Calculated properties

rev-vdW-DF2 predicts that the CCHCHCC(CHC)CHO/Ru(10-15) adsorption system has a sum of net atomic Bader charges over the adsorbate of -2.09 e, a Δφ on adsorption at 1.35 nm² per adsorbate of -0.25 eV and a highest harmonic vibrational frequency of the adsorbate of 3015 cm^-1. rev-vdW-DF2 gives cyclo[CCHCHCH(O)CHCH] adsorbed on Mo(110) a sum of net atomic Bader charges over the adsorbate of -1.94 e, a Δφ on adsorption at 1.12 nm² per adsorbate of -0.50 eV and a highest harmonic vibrational frequency of the adsorbate of 3043 cm^-1.